First-principles data

Formula	Symmetry	Theory	Energy of formation ΔE$_{f}$ from a machine-learned interatomic potential [eV per atom]	Energy above the convex hull of other compositions from a machine-learning potential [meV atom⁻¹]	Residual pressure from a machine-learned potential at the DFT-optimized cell [GPa]
LuHf$_{2}$Ta$_{4}$N$_{8}$	P2/m	the learned potential PET-MAD (at PBEsol's structures)	-1.503	98	3.5